PBE+D3(BJ) predicts that LiH2N (Fddd) has a static dielectric constant κ of 6.